When melt-quenched amorphous Si16.4Ca10B7.6Al6O54.1N6 is calculated with DFT (r2SCAN) (remark: a learned potential made the glass), the total dielectric constant (electronic + ionic) is 6.73.
When melt-quenched amorphous germanium-arsenic-selenium (40 at.% Ge, 25 at.% As and 35 at.% Se) is calculated with DFT (r2SCAN) (remark: a learned potential made the glass), the total dielectric constant (electronic + ionic) is 16.7.
We ran DFT (r2SCAN) on melt-quenched amorphous arsenic-tellurium-selenium (23 at.% As, 20 at.% Te and 57 at.% Se) (remark: a learned potential made the glass) and found that its total dielectric constant (electronic + ionic) is 14.7.
We ran DFT (r2SCAN) on amorphous Hf86Si14 oxynitride with 50% N (remark: a learned potential made the glass) and found that its total dielectric constant (electronic + ionic) is 21.8.